DFT results

Cs2K3NpO6 (space group C2/m), 237Np Mössbauer spectrum; DFT (r2SCAN); Np IS vs. NpAl2 -80 mm/s; signed quadrupole coupling constant (QCC) of Np -13.79 mm/s; neptunium electric field gradient (V_zz) -7.05 ×10²¹ V/m²; asymmetry parameter of the electric field gradient at Np 0.32
Rb4Th2P6Se18 (space group P-1); r2SCAN+rVV10; ΔE_f -0.90 eV atom⁻¹
MoMnB3 (space group Cmcm); DFT (r2SCAN); small-sphere absorption in water over the 400–700 nm range 14 μm²/μm³; small-sphere absorption in water over the 700–1350 nm range 3.9 μm²/μm³
URb2O4 (space group I4/mmm); DFT (r2SCAN); O 2p orbital occupancy per atom 4.7; occupied O 2p band centre relative to the VBM -2.10 eV
SrCaHf2O6 (space group Pmc21); DFT (r2SCAN); ratio of bulk modulus to shear modulus 1.71; longitudinal wave velocity 6.38 km s⁻¹; shear-wave speed c_s 3.66 km s⁻¹; average speed of sound 4.07 km s⁻¹; θ_Debye 512 K; minimum phonon thermal conductivity 1.4 W m-1 K-1
Mg4Ag2Ga3 (space group C2/m); DFT (r2SCAN); ε_1 at 633 nm -24; imaginary dielectric function ε_2(633 nm) 31
Al2Se2ICl (space group Cm); r2SCAN+rVV10; m*_h,b 0.29 m₀; effective mass of holes in the c direction 4.5 m₀
ZrAg2Rb2Se2S2 (space group C2); r2SCAN+rVV10; S quadrupolar coupling magnitude 9.95 MHz; frequency of the uppermost S NQR line 5.18 MHz
Cu2Sr2AsP (space group P-6m2); DFT (r2SCAN); computed energy band gap 0.00 eV
Al2Nb3 (space group P4/mbm); DFT (r2SCAN); small-sphere absorption in water over the 400–700 nm range 12 μm²/μm³; small-sphere absorption in water over the 700–1350 nm range 5.3 μm²/μm³
K2SeBr2F4 (space group I4/mmm); DFT (r2SCAN); hole effective mass in the ab plane 19 m₀; effective mass of holes in the c direction 0.23 m₀
VKBrCl4 (space group C2/m); r2SCAN + spin-orbit coupling; spin-only magnetisation 0.06 T
In4PtRhBa2 (space group Amm2); DFT (r2SCAN); ε″ (interband, 3 eV) 11; ε″ (interband, 5 eV) 4.6
In3Co2La9 (space group P-3m1); DFT (r2SCAN); lightness in the CIE L*a*b* color space 78; CIE 1976 a* coordinate -1; CIELAB b* 4; C* (CIELAB color) 4
AgNiZr4 (space group P4/mcc); DFT (r2SCAN); zirconium electric field gradient (V_zz) -5.39 ×10²¹ V/m²; asymmetry parameter of the electric field gradient at Zr 0.92; Zr quadrupolar coupling magnitude 23.0 MHz; frequency of the uppermost Zr NQR line 6.15 MHz; nickel electric field gradient (V_zz) 1.74 ×10²¹ V/m²; asymmetry parameter of the electric field gradient at Ni 0.00
ZnAuPd2 (space group Fm-3m); DFT (r2SCAN); average QTAIM charge of Pd -0.15 e; average QTAIM charge of Au -0.27 e; average QTAIM charge of Zn 0.57 e
Y6Ag5Sb (space group Immm); DFT (r2SCAN); V/N 24.4 Å³/atom
Pd8Fe2Zr (space group C2/m); DFT (r2SCAN); NN Fe–Pd separation 2.60 Å; NN Zr–Pd separation 2.72 Å
Sc3Na4SbSe8 (space group R-3m); DFT (r2SCAN); Sb quadrupolar coupling magnitude 28.4 MHz; frequency of the uppermost Sb NQR line 8.51 MHz
In9Ir2 (space group P21/c); DFT (r2SCAN); density of states at the Fermi level 0.26 per eV per atom
ScZrPd (space group Cmcm); DFT (r2SCAN); Sc 3d orbital occupancy per atom 1.7; Sc 3d-band center vs. E_F (occupied states) -1.99 eV; Zr 4d orbital occupancy per atom 3.2; Zr 4d-band center vs. E_F (occupied states) -1.47 eV; Pd 4d orbital occupancy per atom 9.2; Pd 4d-band center vs. E_F (occupied states) -3.71 eV
K3ScP2 (space group Ibam); r2SCAN+rVV10; effective mass of holes in the c direction 0.54 m₀; hole effective mass along a 1.6 m₀; m*_h,b 19 m₀
PaK2I2Br4 (space group C2/m); r2SCAN+rVV10; energy offset ΔE to the next same-spin valence band 1.95 eV; splitting between the highest spin-up and highest spin-down valence states 1.96 eV
Mo2CaBaO8 (space group I-4m2); DFT (r2SCAN); average QTAIM charge of Ba 1.66 e; average QTAIM charge of Ca 1.71 e; average QTAIM charge of Mo 2.69 e; average QTAIM charge of O -1.09 e